- C-type La2O3, S_O center: DD-RSH-CAM shortest S–La separation, defect charge -1 2.66 angstrom, sulfur displacement from the lattice site in the -1 charge state 0.49 angstrom